Calculated properties

CaAuAgGe₂ in I4̄m2, No. 119, with the lattice vectors of CaAuCuGe₂ / optB88-vdW / density of states within about 0.2 eV of the Fermi level: 0.269 states/eV per atom
VWRhPt in Pmmm, No. 47, +4.5% shear deformation between [100] and [001] / HSE06 / density of states within about 0.2 eV of the Fermi level: 0.385 states/eV per atom / mean Fermi velocity: 7.326 10⁵ m/s / energy relative to the unstrained cell: 16.58 meV/atom / shear stress: 8.336 GPa
CaCuO₂ in P4/mmm, No. 123, (110)-plane biaxial strain: +1.6%, cell clamped out of plane / MS-PBEl / density of states within about 0.2 eV of the Fermi level: 0.176 states/eV per atom / mean Fermi velocity: 6.821 10⁵ m/s / energy relative to the unstrained cell: 4.491 meV/atom / mean in-plane stress, positive in tension: 4.104 GPa
CrAg₈ in I4/mmm, No. 139 / HSE06 / density of states within about 0.2 eV of the Fermi level: 0.236 states/eV per atom / spin polarisation near the Fermi level: -10.97 % / largest spin moment on one atom: 4.281 μB